DFT results

Compound  Case  Theory  Remark  Result
gaseous Zn(acac)⁻  anion of: (acetylacetonato)zinc  ωB97M-V//ωB97X-D3(BJ)  -  ground state multiplicity M 1
dissociation of BiCl3 into BiCl2 and Cl in the gas phase  -  r2SCAN-D4//ωB97X-D3(BJ)  not checked against measurements  BDE at 0 K 3.13 eV
Si  defect pair of a Sb substitutional and Cl at an interstitial site, spin state with total moment 0 μB for defect charge +2 and 1 μB for defect charge +1  DD-r2SCAN  one charge is never the lowest (negative U); the pair isn't bound at some charges; from an extrapolated curve; such values missed their lab check  energy released on relaxing charge state +1 from the equilibrium geometry of charge state +2 to its own 0.14 eV; mean number of phonons emitted (Huang–Rhys factor) on relaxing in charge state +1 from the charge +2 geometry 8.4
the gas-phase dissociative ionization e⁻ + Pd(OAc) → Pd + OAc⁺ (rearranged) + 2 e⁻  -  ωB97M-V//ωB97X-D3(BJ)  not checked against measurements  0 K thermochemical threshold energy 10.41 eV
Y (single atom) / free-standing pristine 1L 1T-PtSe2  as-landed position, N_sheet = 48 with PBC  r2SCAN+rVV10  -  E_HOMO − E_vac (atom side) -4.73 eV; absolute LUMO level on the vacuum scale, atom side -4.36 eV
non-crystalline TiO2 with 4.1 surface OH groups per square nanometer  bis(ethylcyclopentadienyl)ruthenium adsorbed on a full inhibitor layer of bis(dimethylamino)dimethylsilane (bound by SiMe2(NMe2)2 + H* → SiC4H12N* + C2H7N; 2.0 per nm²), less one molecule per cell,, 1.46 nm² of surface per supercell  transition-state theory on rev-vdW-DF2//r2SCAN+rVV10  not checked against measurements; one patch of a glass that a learned potential made; with estimated vibrations  activation energy for molecular desorption from the Arrhenius equation at 250 °C 0.79 eV; lg(k_des/s⁻¹), molecular desorption, T = 150 °C 8.8; lg(k_des/s⁻¹), molecular desorption, T = 250 °C 10.7; lg(k_des/s⁻¹), molecular desorption, T = 350 °C 11.9
first intermediate of Si–O bond scission in Si(OH)F2-OSiH3 (SiO2 cluster model) by aqueous NH2O⁻  3 further explicit waters, etchant at 1 mol/L, associative path; at this point: adduct  B3LYP-D4/C-PCM  -  Si–O(leaving group) distance 1.666 angstrom
AlN  Ge at the N position, charge +1, spin 1, about Cs symmetry, nucleus: Al with 3 N at 1.86 to 1.88 Å and 1 Ge at 2.28 Å, 2.28 Å from the atom with the most spin  r2SCAN on HSE06 geometries  the isotropic part lacks core polarization  ²⁷Al isotropic hyperfine coupling constant -0.05 MHz; b(²⁷Al) = (A_∥ − A_iso)/2 3.01 MHz
DMAC (AlMe2Cl) on bare IrO2(110)  molecular adsorbate, areal density 0.83 nm⁻²  r2SCAN+rVV10  the thin slab distorts; at best metastable, as a reacted form is lower in r2SCAN+rVV10  min. d(Cl–Ir), adsorbate Cl to surface Ir 2.34 angstrom; min. d(Al–O), adsorbate Al to surface O 1.81 angstrom; maximum adsorption-induced Al–Cl bond length change 0.298 angstrom
wz-AlN with O impurities on 6.25% of anion lattice sites, compensated by vacancies on 2.08% of cation lattice sites  variable-cell relaxation to zero stress, Al47N45O3 supercell  r2SCAN+rVV10  -  stiffened longitudinal acoustic velocity along c 10.98 km/s
the gas-phase reaction RhI3 → RhI2 + I  -  a collision-limit estimate on r2SCAN-D4//PBE0-D3(BJ)  not checked against measurements; a ground state's spin is unsure  upper bound on log10(k∞/s⁻¹) at 200 °C -3.0; upper bound on log10(k∞/s⁻¹) at 300 °C 0.3; upper bound on log10(k∞/s⁻¹) at 400 °C 2.7
monoclinic (P21/c) Hf0.5Zr0.5O2 where Al occupies 3.12% of the cation sites and F occupies 1.56% of the anion sites  fully relaxed, single Zr16Hf15AlO63F SQS  HSE06 on r2SCAN+rVV10 geometries  not checked against measurements  relative energy (polar Pca2_1 phase = 0) -64.6 meV per formula unit
CH2NH adsorbed on Co/Si-terminated CoSi(100)  -  r2SCAN+rVV10//rev-vdW-DF2  the same calculation in rev-vdW-DF2 missed its lab check on binding energies; the slab's lower magnetic state isn't used  harmonic Gibbs free energy of adsorption at 10 Pa and 200 °C -0.87 eV; harmonic Gibbs free energy of adsorption at 10 Pa and 300 °C -0.60 eV; harmonic Gibbs free energy of adsorption at 10 Pa and 400 °C -0.33 eV
dissociation of BiF4 into BiF3 and F in the gas phase  -  B2GP-PLYP-D3(BJ)//ωB97X-D3(BJ)  not checked against measurements  BDE at 0 K 0.88 eV
reaction Rh(hfac)(CO)2* → Rh(hfac)(CO)* + CO* on Rh(111)  hfac: hexafluoroacetylacetonate  harmonic transition-state theory on RPBE//rev-vdW-DF2  -  log₁₀ of the forward rate constant k_f (s⁻¹) at 200 °C 10.7; log₁₀ of the forward rate constant k_f (s⁻¹) at 300 °C 11.2; log₁₀ of the forward rate constant k_f (s⁻¹) at 400 °C 11.6; log10 of the reverse rate constant in s⁻¹ at 300 °C, per site at unit coverages 9.5; log10 of the fraction of gas-phase collisions with the surface that lead to reaction at 300 °C -4.7
the aqueous cleavage of the Ga-As bond of Ga(OH)2(H2O)-AsH2 (a cluster model of GaAs) by acetic acid  3 further explicit waters, etchant at 1 mol/L, a path on which the metal first binds the new group  r2SCAN-D4/SMD//B3LYP-D4  this method missed its lab check; the change with temperature is unreliable; a lower path may exist; the metal has fewer neighbors than in many solids, so may react far more easily than its film; the metal may hold too few waters; ωB97M-V's barriers on metals are below measured ones  log10(k_Eyring/s⁻¹) per bond at 80 °C with 1 mol/L etchant 0.5